Calculated properties

compound	space group	method	result
Ba2CeNiO5	Cmc21	r2SCAN+U	splitting between the top valence band and the next same-spin band 0.00 eV
Ag2MnGeS4	#121	r2SCAN	splitting between the top valence band and the next same-spin band 0.00 eV
NaCdVCl6	#163	r2SCAN+U+rVV10	splitting between the top valence band and the next same-spin band 0.00 eV
Ba3InCmS6	#167	r2SCAN+rVV10	splitting between the top valence band and the next same-spin band 0.02 eV
TlRuCl6	#15	r2SCAN+rVV10	splitting between the top valence band and the next same-spin band 0.23 eV
Tl2NbCl6	#139	r2SCAN+rVV10	splitting between the top valence band and the next same-spin band 2.39 eV
NaMnPdO4	#74	r2SCAN+U	splitting between the top valence band and the next same-spin band 0.90 eV
C24H32CoN10O10	#2	r2SCAN+rVV10	splitting between the top valence band and the next same-spin band 0.06 eV; absolute VBM↑–VBM↓ separation 0.29 eV
NiPtO3	#148	r2SCAN+U	splitting between the top valence band and the next same-spin band 0.00 eV
Ba2NbVO6	#139	r2SCAN+U	splitting between the top valence band and the next same-spin band 0.00 eV
Rb2Rh(IO3)6	#148	r2SCAN	splitting between the top valence band and the next same-spin band 0.00 eV
Ba2Ru7O18	P-1	r2SCAN	splitting between the top valence band and the next same-spin band 0.00 eV